Within hybrid DFT (HSE06), a two-dimensional crystal of PtSe2 (-2.4% in-plane uniaxial strain perpendicular to the shortest lattice vector) is found to have an E_vac − E_CBM of 4.15 eV.
Within LDA+U, a two-dimensional crystal of BrOV is found to have an E_vac − E_CBM of 4.88 eV.
Within DFT (PBE), a sheet of PdPtSe2S2 (+2.25% uniaxial strain along a shortest lattice vector) is found to have an E_vac − E_CBM of 4.38 eV.
Within hybrid DFT (HSE06), a two-dimensional crystal of Hf4SSe7 is found to have an E_vac − E_CBM of 4.81 eV.
A two-dimensional crystal of SSeW (in-plane strain: -2%, biaxial) was studied in HSE03 (remark: doubtful), where its E_vac − E_CBM equals 3.18 eV.
Within DFT (PBEsol), a two-dimensional crystal of Mo3SSe3Te2 (in-plane strain: +1%, biaxial) (remark: doubtful) is found to have an E_vac − E_CBM of 3.99 eV.
A two-dimensional crystal of InSe (in-plane strain: +1.5%, biaxial) was studied in DFT (PBE), where its E_vac − E_CBM equals 4.67 eV.
Within DFT (PBEsol), a two-dimensional crystal of SeSn2Te (in-plane strain: +2%, biaxial) (remark: doubtful: the k-points may have missed a band edge, or a crossing of bands) is found to have an E_vac − E_CBM of 3.60 eV.
A two-dimensional crystal of GeS4Sb2 was studied in DFT (PBEsol) (remark: doubtful), where its E_vac − E_CBM equals 4.97 eV.
A two-dimensional crystal of Bi2SnTe4 was studied in rev-vdW-DF2, where its E_vac − E_CBM equals 4.44 eV.
A two-dimensional crystal of GeSSe was studied in PW91 (remark: doubtful), where its E_vac − E_CBM equals 5.98 eV.
A two-dimensional crystal of SbScSnTe4 was studied in DFT (PBEsol) (remark: doubtful), where its E_vac − E_CBM equals 4.93 eV.
A two-dimensional crystal of AuCuF2O4 was studied in DFT (PBE), where its E_vac − E_CBM equals 5.91 eV.
A two-dimensional crystal of InTe (in-plane strain: +2%, biaxial) was studied in HSE03, where its E_vac − E_CBM equals 4.20 eV.
A sheet of BO2N (-1% uniaxial strain in its plane, at right angles to a shortest lattice vector) was studied in DFT (PBEsol) (remark: doubtful), where its E_vac − E_CBM equals 7.33 eV.
A two-dimensional crystal of SbScSeTe2 was studied in DFT (PBE), where its E_vac − E_CBM equals 4.24 eV.
Within DFT (LDA), a two-dimensional crystal of BiSb3Se3Te3 (uniaxially strained in-plane by +3%, normal to a shortest lattice vector, remaining dimensions unchanged) (remark: doubtful) is found to have an E_vac − E_CBM of 5.20 eV.
Within HSE06@PBE, a two-dimensional crystal of Pt3SSe4Te (remark: doubtful) is found to have an E_vac − E_CBM of 4.41 eV.
Within DFT (r2SCAN), a two-dimensional crystal of HfSe2 is found to have an E_vac − E_CBM of 4.94 eV.
A two-dimensional crystal of HfPtS2Se2 (in-plane strain: +1.6%, biaxial) was studied in SCAN (remark: doubtful), where its E_vac − E_CBM equals 5.11 eV.
A sheet of Sb2SeTe2 was studied in HSEsol (remark: doubtful), where its E_vac − E_CBM equals 4.30 eV.
A two-dimensional crystal of Ga2SSe (in-plane strain: +0.5%, biaxial) was studied in DFT (PBE) (remark: doubtful), where its E_vac − E_CBM equals 4.19 eV.
Within hybrid DFT (HSE06), a two-dimensional crystal of MoS2 (in the MoSe2 lattice) is found to have an E_vac − E_CBM of 4.91 eV.
A two-dimensional crystal of GaInSe2 (in the InGaS2 lattice) was studied in DFT (PBEsol) (remark: doubtful), where its E_vac − E_CBM equals 3.93 eV.